Calculated properties

Ir2CdAl (P4/mmm); PBEsol; Debye temperature (elastic): 326.6 K
Y2PS (C2/m); LDA; D(E) averaged from about 0.4 eV below to about 0.4 eV above E_F: 0.338 states/eV per atom
ordered Ag2ZrSe1.5S1.5 (Cm, #8); r2SCAN (remark: without LO-TO splitting); maximum zone-center phonon frequency (no LO-TO splitting): 353 cm-1
BaMgLi2V2O8 (P-3, #147); r²SCAN+D3(BJ)-ATM; softest optical mode frequency at q = 0 (negative if unstable): 107.0 cm-1; orientationally averaged electronic relative permittivity ε_r,∞: 3.482; polarization-averaged long-wavelength refractive index: 1.866; n_e − n_o: -0.052
Cu3In2Te2 (R-3m); PBEsol; computed band-gap energy: 0.00 eV
HfPt2Cu (P4/mmm, #123); GAM; softest optical mode frequency at q = 0 (negative if unstable): 114.9 cm-1
BaHgO2 (P63/mmc, #194); r2SCAN (remark: without LO-TO splitting); maximum zone-center phonon frequency (no LO-TO splitting): 705 cm-1
lanthanum yttrium oxide (P3m1, #156); r2SCAN; softest optical mode frequency at q = 0 (negative if unstable): 119.6 cm-1; lattice thermal conductivity at 300 K, averaged over x, y and z: 4.652 W/(m·K); κ_L perpendicular to c at 300 K: 4.567 W/(m·K); c-axis κ_lat at 300 K: 4.822 W/(m·K); Tr(κ_L)/3 at 300 K with zero isotopic mass variance: 4.653 W/(m·K)
BeZnPb2SbPAs2 (P1, #1); r2SCAN; ρ: 6.391 g/cm3; nearest-neighbor distance averaged over all atoms: 2.389 Å; a-axis length: 5.872 Å; b lattice parameter: 5.884 Å; c-axis lattice parameter: 7.238 Å; average nearest-neighbor distance around P (CN = 4): 2.473 Å
CsKSe (P42/mmc, #131); r2SCAN; heat of formation: -1.25 eV/atom
NbTiSb (P4/nmm); PBEsol; heat of formation: -0.29 eV/atom
Ir5Pt3 (P4/mmm); PBEsol; D(E) averaged from about 0.2 eV below to about 0.2 eV above E_F: 1.253 states/eV per atom